Calculated properties

According to r²SCAN+rVV10, glassy Si-N (6 at.% N, balance Si, 2.257 g/cm3) (remark: a learned potential made the glass) has a Young's modulus of 115 GPa, a mean bond length of 2.317 Å, a formation energy of 0.175 eV/atom and a pressure of -2.0 GPa.

According to r²SCAN+rVV10, glassy silicon calcium oxynitride (Ca/(Si+Ca) = 0.31, N/(N+O) = 0.66) (remark: a learned potential made the glass) has a density of 2.930 g/cm³, a Young's modulus of 136 GPa, a mean coordination of the cations of 4.65, a mean bond length of 2.027 Å and a formation energy of -1.86 eV/atom.

According to r²SCAN+rVV10, glassy Ta0.67Bi0.17Si0.16O2.25 (remark: a learned potential made the glass) has a density of 7.009 g/cm³, a Young's modulus of 83.1 GPa, a mean coordination of the cations of 5.32, a mean bond length of 1.972 Å and a formation energy of -2.81 eV/atom.

At the r²SCAN+rVV10 level, glassy aluminum lanthanum hafnium oxynitride (La/(Al+La+Hf) = 0.19, Hf/(Al+La+Hf) = 0.09, N/(N+O) = 0.07) (remark: a learned potential made the glass) shows a density of 4.582 g/cm³, a Young's modulus of 127 GPa, a mean coordination of the cations of 5.06, a mean bond length of 2.031 Å and a formation energy of -3.23 eV/atom.

At the r²SCAN with HSE06's shift level, glassy Te0.5Ga0.3Ge0.14As0.06 (remark: a learned potential made the glass) shows a refractive index at 1550 nm of 3.659.

According to r²SCAN with HSE06's shift, glassy Hf0.52La0.3Ti0.18O1.85 (remark: a learned potential made the glass) has a computed Tauc gap of 4.52 eV and a refractive index at 633 nm of 2.123.

According to r²SCAN, glassy Te0.55Sb0.32Si0.13 (remark: a learned potential made the glass) has a static dielectric constant of 25.4.

According to r²SCAN with HSE06's shift, amorphous Ge15Te59Se26 (remark: a learned potential made the glass) has a refractive index at 1550 nm of 3.982.

According to r²SCAN, amorphous Ge44S32Te24 (remark: a learned potential made the glass) has a static dielectric constant of 19.8.

At the r²SCAN+rVV10 level, amorphous Al71Ti29 oxide (remark: a learned potential made the glass) shows a density of 3.459 g/cm³, a Young's modulus of 157 GPa, a mean coordination of the cations of 5.00, a mean bond length of 1.862 Å and a formation energy of -3.25 eV/atom.

According to r²SCAN+rVV10, glassy silicon aluminum zirconium boron oxynitride (Al/(Si+Al+Zr+B) = 0.24, Zr/(Si+Al+Zr+B) = 0.1, B/(Si+Al+Zr+B) = 0.09, N/(N+O) = 0.16) (remark: a learned potential made the glass) has a density of 2.772 g/cm³, a Young's modulus of 97.1 GPa, a mean coordination of the cations of 4.10, a mean bond length of 1.730 Å and a formation energy of -2.67 eV/atom.

At the r²SCAN+rVV10 level, amorphous Ta43Zr35La22 oxide (remark: a learned potential made the glass) shows a density of 6.944 g/cm³, a Young's modulus of 106 GPa, a mean coordination of the cations of 6.47, a mean bond length of 2.175 Å and a formation energy of -3.44 eV/atom.